Compound  Space group  Case  Method  Remark  Result
alpha-Al₂O₃  R3̄c, no. 167  substitutional Os on the Al site, charge -2, spin 1/2, about C1 symmetry, nucleus: O with 3 Al at 1.75 to 1.86 Å and 1 Os at 2.28 Å, 2.28 Å from the atom with the most spin  r2SCAN on HSE06 geometries  this charge is never the stable one  ¹⁷O NQCC 2.22 MHz; Voronoi spin population of the atom 0.093 electrons
amorphous In-Ga oxide (In:Ga = 1:1)  -  O atom (bonded to 1 In and 2 Ga; 2.79 Å from the defect) at interstitial H (charge -1; as H on metal; nearest metals Ga at 1.5 Å, Ga at 2.6 Å, Ga at 2.9 Å, In at 2.9 Å and Ga at 3.0 Å)  LAK on r2SCAN geometries  such values missed their lab check; a learned potential made the glass; usually not the lowest form at this charge; includes a lasting rearrangement of the glass  ¹⁷O quadrupole coupling constant (C_Q) 5.40 MHz
F-adsorbed Si(111) (θ = 3.9 F/nm², clean starting surface: 2×2 with adatoms and rest atoms)  -  reaction 1/2 F2(g) → F(surface), in-plane supercell area: 1.53 nm2  HSE06//r2SCAN+rVV10  r2SCAN+rVV10 missed its lab check on metals  ΔE_r averaged over coverage from 0 to this value -4.82 eV; interval-averaged reaction energy (coverage from 2.6/nm² to the current coverage) -4.64 eV
MgZnO₂ (Pmc21) with 6.25% of the O sites occupied by F (2.6×10²¹ cm⁻³)  -  ordered alloy, periodic array of neutral dopants, site beside 2 Mg and 2 Zn, at the undoped r2SCAN lattice, site symmetry m, no spin-orbit coupling  r²SCAN  the same calculation in HSE06 missed its lab check; another form is close in energy, and other methods may prefer it  computed electron-induced band gap change in the pristine host (jellium model, equal carrier density) -0.062 eV; optical band gap widening (undoped host, same electron concentration, jellium background) 1.539 eV; Drude effective mass of the pure host with as many conduction electrons on a homogeneous positive background 0.599 m0; unscreened ħω_p (undoped host, same electron count, jellium background) 2.47 eV
substrate-free ZrO₂ film 5 cation layers thick, cut parallel to the (111) plane of the non-polar Pbcn crystal  -  hkl in the 5.0 × 5.6 × 5.2 Å cell setting, 1 HF/48 Å² adsorbed on each face  PBEsol on r2SCAN+rVV10 geometries  not checked against measurements; the Pbcn crystal isn't quite a minimum; the bare film is only metastable; it may have no barrier to the lower form; only metastable  [E(slab + n HF) − E(bare slab) − n E(HF)]/n -2.312 eV
Al  Fm-3m  P trapped at a vacancy, P next to 12 Al  r²SCAN  -  d_min(P-Al) 2.81 angstrom; P offset from the closest perfect-lattice Al position (a vacancy) 0.00 angstrom
single-layer MoS₂ in which S has been replaced by Cl at a density of 8.6 per square nanometre  -  recoil ejection of MoCl from the surface, MoCl with its bridging ligands kicked collectively along the outward normal, 3 Mo–S + 2 Mo–Cl + 2 Cl–Mo bonds to the surface, Mo depth 1.97 Å below the top atom, cell area 1.40 nm², 0 K  HSE06 on r2SCAN geometries  not checked against measurements  unrelaxed binding energy of MoCl (cost of removal as a neutral unit, all atoms fixed) 8.46 eV
clean 2×1-reconstructed diamond(001)  -  neutral Al atom on C's site, 1.01 nm² simulation cell  HSE06-D3(BJ)//r2SCAN+rVV10  r2SCAN+rVV10 missed its lab check; includes a rearrangement of the surface; its electronic state is in doubt  ΔE_seg (L9 → L3, sub-dimer-row site), <0 favourable -5.44 eV; E_seg(9→4), site below a dimer row, negative = favourable -1.14 eV